Crystal  Symmetry  System  Theory  Remark  Result
Cu3Ge  Pm-3m  (311) surface, 11.0 Å film  HISS  doubtful: it includes the strain energy of another functional's geometry  surface energy σ 1.3 J/m²
LiZrRhPb  F-43m  (110) surface, 9.2 Å film  r²SCAN  doubtful: the gap is so narrow that the bands may be crossed or inverted  calculated minimum direct band gap 0.100 eV
ScAg4  I4/m  (110) surface, 4.6 Å film  GGA-PBEsol  -  work function φ 4.2 eV
NiPt2Y3  P4/mmm, No. 123  (110) slab, 12.1 Å film  GGA-PBEsol  -  work function φ 3.3 eV
Sn2GeTe4  C2/m  -  AM05  doubtful: it includes the strain energy of another functional's geometry  formation energy -0.1 eV atom⁻¹
Al5Ru6Ta  Cmmm, No. 65  Vac_Ru⁰ (next to 6 Al, 6 Ru and 2 Ta), 36-atom cell, from the pure elements  MACE-MPA-0 (machine-learned potential)  -  E_form 1.9 eV
PbPdF6  R-3m, No. 166  -  HSE  doubtful  hole effective mass (harmonic mean over directions) 2.158 m₀
Ra2TeF2  I4/mmm, No. 139  (101) slab, 8.5 Å film  HLE16  -  EA 1.2 eV
BaRhCu2  R3m  -  GGA-PBEsol  -  C13 21.11 GPa; C33 111.7 GPa; C44 7.72 GPa; polycrystalline Poisson's ratio ν (Hill average) 0.337
Pt6Rh3CoLa2  C2/m, No. 12  -  GGA-PBEsol  not the ground state  formation energy -0.6 eV atom⁻¹
CuIr2Sc3  P4/mmm, No. 123  (110) slab, 8.9 Å film  BEEF-vdW  -  density of electronic states g(E) within roughly 0.2 eV on either side of the Fermi level 0.681 states/eV per atom
PtCu2  P-3m1  (11-20) surface, 8.0 Å film  r²SCAN  -  ⟨dNN⟩ 2.505 Å; geometric slab thickness excluding atomic radii 6.712 Å; separation of the closest pair of atoms 2.396 Å
AlInCu2SSe3  P1, No. 1  -  r²SCAN  -  a-axis lattice constant 5.623 Å; cell length b 5.624 Å; lattice parameter c 6.856 Å
Ga3ZnLa  P2_1/m, No. 11  (001) slab, 22.8 Å film  GGA-PBEsol  -  work function φ 4.4 eV
LiCsCl2  P4/nmm, No. 129  (001) slab, 9.4 Å film  HISS  -  calculated minimum direct band gap 6.789 eV
Zn2TiMg  Fm-3m, No. 225  -  PBEsol+DMFT  -  highest long-lived on-site d-electron moment in the paramagnetic (PM) phase 0.368 μ_B; max. d-shell μ_inst 1.857 μ_B; quasiparticle mass enhancement factor m*/mb 1.293